First-principles data

ωB97M-V//r2SCAN+rVV10 run on (10-14) surface of MgCl₂, reaction Mg* + TMEDA(g) → Mg(TMEDA)* (TMEDA = tetramethylethylenediamine) at a top Mg atom (originally bonded to 5 Cl), periodic surface cell, 1.56 nm² in area (remark: not checked against measurements) finished: energy of reaction for ligand uptake = -1.79 eV
r2SCAN + SOC + Boltzmann transport run on tetragonal Ta₂Si (I4/mcm) (remark: the same calculation in r2SCAN missed its lab check) finished: phonon-limited electrical resistivity along a at 673 K = 115 μΩ-cm, phonon-limited electrical resistivity along c at 673 K = 71.0 μΩ-cm, phonon-limited electrical resistivity at 673 K, averaged over directions = 95.1 μΩ-cm
DD-PBE0 on HSE06 geometries run on zinc-blende GaAs (F-43m), vacancy of Ga, charge 0, spin 3/2, about C3v symmetry, nucleus: Ga with 4 As at 2.45 to 2.47 Å, 4.63 Å from the atom with the most spin, mean of 6 alike finished: site spin magnetisation (Voronoi-cell integration) = 0.023 electrons
DFT-PBEsol run on α-cristobalite SiO₂(101) surface with 4.9 single silanol groups per nm², band of the rock of CH3 bonded to Ga (3 modes per cell) at the reacting site after the step O-H* + GaMe3 → O-GaMe2* + CH4, computational cell 1.6 nm² in area (remark: not checked against measurements; the product may have lower forms; rough, from few k-points) finished: IR intensity per cell summed over both in-plane directions = 240 km/mol
transition-state theory on optB88-vdW//r2SCAN+rVV10 run on W (110), bare, reaction MoO2(acac)2 → C10H13MoO6* + H* (by C-H scission; MoO2(acac)2 = bis(acetylacetonato)dioxomolybdenum) at a full inhibitor layer of aniline (bound by aniline → C6H6N* + ½ H2; 2.0 per nm²), 1.48 nm² supercell, gas pressure 10 Pa (remark: not checked against measurements; assumes that the H is carried off; with estimated vibrations) finished: log10 of the site-normalised net rate (s⁻¹) at 150 °C, parallel reactions not considered = -8.6, log10 of the site-normalised net rate (s⁻¹) at 250 °C, parallel reactions not considered = -4.4, log10 of the site-normalised net rate (s⁻¹) at 350 °C, parallel reactions not considered = -1.6
ωB97X-D3(BJ) run on gaseous VF4, name: vanadium tetrafluoride (remark: a structure keeps a stray imaginary mode) finished: centre-to-ligand V–F distance = 1.718 Å, minimum F-V-F angle = 106 deg, largest ∠F–V–F = 116 deg
HSE06 ΔSCF on r2SCAN geometries run on amorphous In-Zn oxide (In:Zn = 2:1), hydroxyl's O at interstitial H (charge +1) (remark: a learned potential made the glass; some sites include a lasting rearrangement of the glass) finished: intersite spread in the chemical shift of the O 1s photoelectron binding energy (1σ, 8 sites) = 0.42 eV
r2SCAN-D4//ωB97X-D3(BJ) run on electron-attachment-induced fragmentation of vapor-phase RuCl(NH₂) into Ru(NH₂)⁻ and neutral Cl (remark: not checked against measurements; a ground state's spin is unsure) finished: 0 K thermochemical limit for the reaction = 3.43 eV